When the recoil ejection of Hf from the surface of reconstructed clean m-HfO2(001) surface, subsequently with O exchanged for 2 F (2.8 per nm²) (kick along the outward normal to the Hf atom, which has 4 Hf-O and 2 Hf-F bonds to the surface and lies 1.21 Å below the highest atom, 1.06 nm² cell at 0 K, one trajectory after a recoil of 17.24 eV) is calculated with r²SCAN molecular dynamics, the angle of its flight from the normal (as the HfF2O comes clear) is 24 degrees, the kinetic energy of its lateral motion (as the HfF2O comes clear) is 0.35 eV, the kinetic energy of its rotation and vibration (as the HfF2O comes clear) is 1.58 eV, the kinetic energy of the slab (as the HfF2O comes clear) is 2.28 eV and the largest displacement in the slab (as the HfF2O comes clear) is 0.58 Å.
When the recoil ejection of InCl from the surface of reconstructed OH-terminated amorphous InGaZnO4 surface after OH-to-Cl exchange at 3.4 nm⁻² (kick along the outward normal to the group InCl as a whole, which has 4 In-O bonds to the surface and whose In lies 1.89 Å below the highest atom, 1.16 nm² cell at 0 K, one trajectory after a recoil of 14.02 eV) is calculated with r²SCAN molecular dynamics (remark: a learned potential made the glass), the angle of its flight from the normal (as the InCl(OH) comes clear) is 6 degrees, the kinetic energy of its lateral motion (as the InCl(OH) comes clear) is 0.01 eV, the kinetic energy of its rotation and vibration (as the InCl(OH) comes clear) is 0.57 eV, the kinetic energy of the slab (as the InCl(OH) comes clear) is 2.17 eV and the largest displacement in the slab (as the InCl(OH) comes clear) is 2.64 Å.
When the recoil ejection of AlF from the surface of rearranged form of amorphous Al2O3 with F, then modified (O replaced by 2 F: 1.8 per nm²) (kick along the outward normal to the group AlF as a whole, which has 1 Al-O and 3 Al-F bonds to the surface and whose Al lies 1.46 Å below the highest atom, 1.11 nm² cell at 0 K, one trajectory after a recoil of 13.15 eV) is calculated with r²SCAN molecular dynamics (remark: a learned potential made the glass), the angle of its flight from the normal (as the AlF2 comes clear) is 25 degrees, the kinetic energy of its lateral motion (as the AlF2 comes clear) is 0.30 eV, the kinetic energy of its rotation and vibration (as the AlF2 comes clear) is 0.46 eV, the kinetic energy of the slab (as the AlF2 comes clear) is 1.47 eV and the largest displacement in the slab (as the AlF2 comes clear) is 1.37 Å.
When the recoil ejection of MoH2 from the surface of H/Mo(110) at a coverage of 28.6 atoms/nm² (kick along the outward normal to the group MoH2 as a whole, which has 6 Mo-Mo and 5 Mo-H bonds to the surface and whose Mo lies 1.59 Å below the highest atom, 0.84 nm² cell at 0 K, one trajectory after a recoil of 6.639 eV) is calculated with r²SCAN molecular dynamics, the angle of its flight from the normal (as the MoH4 comes clear) is 20 degrees, the kinetic energy of its lateral motion (as the MoH4 comes clear) is 0.06 eV, the kinetic energy of its rotation and vibration (as the MoH4 comes clear) is 0.10 eV, the kinetic energy of the slab (as the MoH4 comes clear) is 0.69 eV and the largest displacement in the slab (as the MoH4 comes clear) is 1.47 Å.